Within r²SCAN+U+rVV10, CsLiFe2I8 [P-3] is found to have a mean Fe spin magnetic moment including the spin polarization it induces of 5 Bohr magnetons. Within r²SCAN+rVV10, C19H12F6O [Pc] is found to have a ΔHf of -0.40 eV per atom. UAgCsSe3 [Cmcm] was studied in r²SCAN+rVV10, where its effective mass of electrons along the crystallographic a axis equals 2.2 mₑ, its conduction-band effective mass along c equals 14 mₑ and its electron effective mass along b equals 31 mₑ. Within DFT (r2SCAN), NbPa2AgO8 [I-4] is found to have a r2SCAN band gap without spin-orbit coupling of 2.12 eV. Fe6Si [R-3m] was studied in DFT (r2SCAN), where its absorption cross section per unit volume of a small sphere in water from 400 to 700 nm equals 16 μm²/μm³ and its absorption cross section per unit volume of a small sphere in water from 700 to 1350 nm equals 5.5 μm²/μm³. Within DFT (r2SCAN), Ir2RhNiLa6 [R3] is found to have a CIE L* of 74, a colour parameter a* of 0.00, a b* (CIELAB color) of -1 and a CIE 1976 a,b chroma of 1. Within DFT (r2SCAN), GaNi4La2As3 [P-4m2] is found to have a CIE L* of 73, a colour parameter a* of -1, a b* (CIELAB color) of 4 and a CIE 1976 a,b chroma of 4. Within DFT (r2SCAN), ZnAu2Sc2 [P4/mbm] is found to have a modulus of the zinc nuclear quadrupole coupling e²Qq/h of 17.8 MHz and a Zn NQR frequency ν_NQR (highest line) of 5.35 MHz. Within r²SCAN+rVV10, C3H3AgN2 [Pbca] is found to have an energy offset between the first and second valence bands of 0.00 eV. Within r²SCAN+rVV10, SnU2Rb2Te6 [C2/m] is found to have a volume of 40.6 Å3/atom. Si [P2_1/m] was studied in DFT (r2SCAN), where its average Bader charge of Si equals 0.00 e. C16H13ClFN3O2S [P-1] was studied in r²SCAN+rVV10, where its me* equals 5.80 mₑ.